According to GGA-PBEsol, the (001) surface of HfTaGe [#129] (7.4 Å film) has a surface energy of 2.3 J/m2.